cubic W (space group Im3̄m), Hf on W's site at the 1/2⟨111⟩ 71° mixed dislocation, slip vector 1/2⟨111⟩ on (110), line sense along ⟨111⟩, one defect per 8.2 Å of dislocation length
functional: DFT (PBEsol)
nearest-neighbor distance of Hf in the bulk: 2.77 Å
Löwdin atomic charge on Hf (bulk): -0.13 e